DFT results

Task: estimate the GGA-PBEsol result for a neutral P vacancy defect (site 1 of 2) in In$_{3}$N$_{2}$P in R3, No. 146 (24-atom cell, from the pure elements).
Answer: formation enthalpy 1.5 eV

Q: What does r²SCAN give for a neutral Au interstitial in MgAu5Bi in P4/mmm (28-atom cell, from the pure elements)?
A: The formation enthalpy is -0.2 eV.

Task: estimate the SCAN+rVV10 result for a neutral Se vacancy defect (site 2 of 4) in Hg$_{3}$Zn$_{5}$S$_{4}$Se$_{4}$ in Pm, No. 6 (32-atom cell, from the pure elements) (remark: doubtful: it includes the strain energy of another functional's geometry).
Answer: formation enthalpy 1.8 eV

Q: What does r²SCAN give for the neutral Al self-interstitial in In$_{2}$Al in Fddd, No. 70 (36-atom cell, In-rich) (remark: doubtful)?
A: The formation enthalpy is 0.1 eV.

Q: What does r²SCAN give for a neutral Fe vacancy defect in quadruple perovskite YFe$_{4}$Cu$_{3}$O$_{12}$ in Im-3, No. 204 (40-atom cell, from the pure elements) (remark: doubtful)?
A: The formation enthalpy is 4.8 eV.

Task: estimate the HSE result for a neutral Rh vacancy defect (next to 9 Rh and 3 W) in WRh$_{5}$ in P-62m, No. 189 (36-atom cell, W-rich) (remark: doubtful: it includes the strain energy of another functional's geometry).
Answer: formation enthalpy 1.6 eV

Task: estimate the PET-OMAD-S (machine-learned potential) result for a neutral Hf-on-Pt antisite in MgHfPt2Sb2 in Fdd2 (24-atom cell, from the pure elements).
Answer: formation enthalpy 4.4 eV

Task: estimate the SevenNet-0 (machine-learned potential) result for a neutral Cu vacancy defect in Cu$_{2}$SiTe$_{4}$ in I-42m, No. 121 (35-atom cell, from the pure elements).
Answer: formation enthalpy 0.4 eV

Q: What does HSE give for neutral antisite Al on the Pt sublattice in Sr$_{3}$Pt$_{4}$Al$_{4}$ in I-42m, No. 121 (33-atom cell, from the pure elements) (remark: doubtful: it includes the strain energy of another functional's geometry)?
A: The formation enthalpy is 2.3 eV.

Q: What does r2SCAN+D3(BJ)-ATM give for neutral antisite Sb on the Al sublattice in In$_{3}$AlAs$_{2}$Sb$_{2}$ in Amm2, No. 38 (32-atom cell, from the pure elements)?
A: The formation enthalpy is 1.6 eV.

Task: estimate the GGA-PBEsol result for a neutral Mo vacancy in Mo2C in Pnnm (24-atom cell, Mo-rich).
Answer: formation enthalpy 3.0 eV

Q: What does SCAN+rVV10 give for a neutral Cr vacancy defect in Nb$_{2}$Cr$_{3}$Si in P6$_{3}$/mmc, No. 194 (36-atom cell, from the pure elements) (remark: doubtful: it includes the strain energy of another functional's geometry)?
A: The formation enthalpy is 3.3 eV.